Computed values

crystal  symmetry  functional  calculated E_g [eV]  measured
TiK2H6  P-62m, hexagonal  DFT-PBEsol  2.93  -
Zn2In2O5  R3m  SCAN+rVV10  1.21  Zn2In2O5 (phase not stated): band gap 2.9 eV (3.6e+20 carriers per cm³)